DFT results

formula & space group & case & method & result \\
\hline
orthorhombic LiNi$_2$O$_4$ & Imma, #74 & element: Li & r²SCAN+U & mean binding energy of lithium in the compound 4.51 eV/atom; V$_{avg}$ for 100% Li extraction 4.51 V; Li-induced volumetric strain with respect to the empty framework 7.6 %; energy above competing phases after complete Li removal 139 meV/atom; average voltage for complete lithium deintercalation 4.51 V \\
orthorhombic Ta$_3$S$_2$ & Aem2, #39 & - & r²SCAN+rVV10 & magnetization M 0.00 Bohr magnetons per atom \\